rhombohedral Mg2SnHg2Se5 (magnesium tin mercury selenide) [R3m] by HSE06 → electronic density of states near the Fermi level (within about 0.2 eV) 0.127 states/eV per atom
rhombohedral MgSn3S2Se2 [R-3m] by r2SCAN+rVV10 → electronic density of states near the Fermi level (within about 0.2 eV) 0.034 states/eV per atom
rhombohedral ZnGeN2 [R-3m] by r2SCAN (remark: doubtful: two programs disagree under PBEsol) → electronic density of states near the Fermi level (within about 0.2 eV) 0.123 states/eV per atom
Y2GaAl4Si [Amm2], -1.5% biaxial strain in the (001) plane by r2SCAN → electronic density of states near the Fermi level (within about 0.2 eV) 0.198 states/eV per atom, mean in-plane stress (negative in compression) -1.177 GPa